| Compound | System | Functional | Remark | E_seg vs. substitutional solute in bulk RhAl (E_seg < 0: segregation favored) [eV] |
|---|---|---|---|---|
| Ti substituting for Al at the Σ3 (112)[1-10] symmetric tilt grain boundary in CsCl-type RhAl | substituting on the most open Al site, one solute atom per 0.87 nm² | r²SCAN | not checked against measurements | -0.22 |